Crystal; Symmetry; Case; Functional; Result
Ba2Lu2CuAgS6; No. 38; -; PET-MAD-S 1.6+D3(BJ) (machine-learned potential); formation energy -2.0 eV/atom
EuCuSb; No. 194; Ge replacing Sb (GeSb), 1 in 8; PBEsol; "lattice constant a 4.405 Å; lattice constant c 8.157 Å; mean distance from the doped site to its 3 nearest neighbours 2.420 Å; change in volume per atom -1.534 %"